DFT results

DFT (PBE) run on PVO4 (space group I-4) finished: K0 = 18 GPa
hybrid DFT (HSE06) run on ordered Sc₀.₈In₀.₂N (space group Immm, orthorhombic), (010) surface, 9.0 Å thick finished: EA = 2.57 eV
WC run on ordered Ge₀.₅Si₀.₅O₂ (space group Pc, monoclinic), (010) surface, 14.3 Å thick (remark: doubtful: it includes the strain energy of another functional's geometry) finished: specific surface energy = 1.48 J m⁻²
DFT (r2SCAN) run on InCu₃O₂ (space group R-3m, rhombohedral), (0001) surface, 6.5 Å thick finished: EA = 3.76 eV
revTPSS run on ordered Bi₂Se₂.₅Te₀.₅ (space group C2/m, monoclinic) finished: calculated electronic band gap = 0.31 eV
PBE+rVV10L run on In5GaTe5Se, sheet (remark: doubtful: it includes the strain energy of another functional's geometry) finished: formation enthalpy = -0.25 eV/atom
DFT (LDA) run on ordered Cd₀.₅Zn₀.₅O (space group Pmc2₁, orthorhombic), (010) surface, 18.0 Å thick (remark: doubtful: it includes the strain energy of another functional's geometry) finished: specific surface energy = 1.11 J m⁻²
GLLB-SC run on BiSbI6 (space group R3) finished: average electron effective mass = 0.55 m_e
DFT (PBE) run on BaHfAl4 (space group F-43m), Ta substituting for Hf, 1 in 4 finished: substitution energy E_sub = 1.36 eV
DFT (PBE) run on ordered Sn₀.₂₅Si₀.₂₅Ge₀.₅ (space group R3m, rhombohedral) finished: electronic DOS in a window of about ±0.4 eV centered on the Fermi energy = 0.080 states/eV per atom
DFT (PBEsol) run on ordered Sc₀.₇₅Al₀.₁₂₅In₀.₁₂₅N (space group Cm, monoclinic) finished: hole eff. mass (directional harmonic avg.) = 0.423 m_e, formation energy referenced to the C2/m phases of Sc₃InN₄ and Sc₃AlN₄ = -0.574 meV atom⁻¹
DFT (r2SCAN) run on Li2GaAlO4 (space group C2/m), (010) surface, 7.2 Å film finished: EA = 3.04 eV